| Formula | Space group | Method | Remark | Average electron effective mass [m_e] |
|---|---|---|---|---|
| CsInS$_2$ | I4/mcm | DFT (PBEsol) | - | 0.29 |
| FrInTe2 | P63/mmc | WC | - | 0.07 |
| KTl2TaSe4 | I-42m | r²SCAN+D3(BJ) | doubtful | 1.06 |
| LiAlS$_2$ | P3m1 | r²SCAN+D4 | - | 0.57 |
| AlB$_2$N$_2$P | I$\bar{4}$m2 | DFT-LDA | - | 0.33 |
| SrIn$_2$SnO$_6$ | R$\bar{3}$ | r²SCAN+D3(BJ) | - | 0.34 |
| Al$_3$As$_2$P | P3m1 | WC | - | 0.31 |
| BeHgCdS3 | Imm2 | r2SCAN meta-GGA | - | 0.18 |
| LiGaC | F-43m | DFT-LDA | - | 0.30 |
| Ag$_2$Cu$_2$TiTe$_4$ | I$\bar{4}$2m | r²SCAN+SOC | - | 1.10 |
| Ge$_3$Si$_5$C$_8$ | P3m1 | DFT (PBEsol) | - | 0.39 |
| SnB2TiO6 | R-3 | HLE17 | doubtful | 3.13 |
| Mg2Al3InSe8 | R-3m | AK13 | - | 0.39 |
| CaCu$_2$Se$_2$ | P$\bar{3}$m1 | HISS+SOC | - | 0.17 |
| Ca2AuP | Fm-3m | rSCAN | - | 0.17 |
| InBi$_2$AsTa$_4$O$_{16}$ | P1 | rVV10 | doubtful | 2.27 |
| Ga$_3$SnCN$_3$ | Pm | DFT (PBEsol) | - | 0.13 |
| Ba$_3$GeS$_2$O$_3$ | R3m | HSE06 hybrid DFT | - | 0.44 |
| K$_2$PtS$_2$ | Cmc2$_1$ | TASK | - | 0.91 |
| Li4CdN2 | R-3m | HSE06 hybrid DFT | - | 0.55 |
| AgAu$_5$TaNbS$_8$ | P$\bar{4}$m2 | r2SCAN meta-GGA | - | 0.28 |
| Al4AsSb3 | Amm2 | DFT (PBEsol) | - | 0.11 |
| RbSnH | P2$_1$/m | TASK | - | 0.22 |
| BaGe$_2$Te$_3$ | P$\bar{3}$m1 | r2SCAN meta-GGA | - | 0.20 |